Calculations on Gd-substituted wurtzite AlN (16.7% cation-site substitution) ((0001) film, in-plane biaxial strain +1%, a single quasi-random Al$_{40}$Gd$_8$N$_{48}$ configuration) with DFT-LDA (remark: the same calculation in r2SCAN+rVV10 missed its lab check) yield an electromechanical coupling factor kt² of 11.8 %.

Calculations on La-substituted wurtzite Al$_{0.67}$Sc$_{0.33}$N (16.7% cation-site substitution) ((0001) film, in-plane biaxial strain +3%, a single quasi-random Al$_{24}$Sc$_{16}$La$_8$N$_{48}$ configuration) with GGA-PBEsol (remark: the same calculation in r2SCAN+rVV10 missed its lab check) yield an electromechanical coupling factor kt² of 24.3 %.

Calculations on P-doped wurtzite GaN (4.17% anion substitution) (Ga$_{48}$P$_2$N$_{46}$ cell at its equilibrium lattice parameters) with r2SCAN+rVV10 (remark: not checked against measurements) yield an electromechanical coupling factor kt² of 1.5 %.

With r2SCAN+rVV10, we obtain for wurtzite AlN with B on 8.33% of the cation sites, with the dopants confined to every second basal plane (stress-free, Al44B4N48 cell) (remark: this method missed its lab check) an electromechanical coupling factor kt² of 6.0 %.